First-principles data

When V_O defect in amorphous In-Ga oxide, In/Ga = 2/1 (180-atom sample no. 5) is calculated with HSE06 + transition-state theory with r2SCAN prefactors (remark: a learned potential made the glass; not checked against measurements; corrected for the glass's own relaxation), the log₁₀(D / cm² s⁻¹) in charge state +2 at 100 °C is -16.9, the log₁₀(D / cm² s⁻¹) in charge state +2 at 200 °C is -13.8, the log₁₀(D / cm² s⁻¹) in charge state +2 at 300 °C is -11.7 and the log₁₀(D / cm² s⁻¹) in charge state +2 at 400 °C is -10.3.
When a-InGaZnO₄:H_i (168-atom sample no. 5) is calculated with HISS + transition-state theory with r2SCAN prefactors (remark: a learned potential made the glass; the activation energy is too high, to judge by measurements; the highest saddle's energy is only estimated), the log₁₀(D / cm² s⁻¹) in charge state +1 at 100 °C is -18.2, the log₁₀(D / cm² s⁻¹) in charge state +1 at 200 °C is -14.8, the log₁₀(D / cm² s⁻¹) in charge state +1 at 300 °C is -12.6 and the log₁₀(D / cm² s⁻¹) in charge state +1 at 400 °C is -11.0.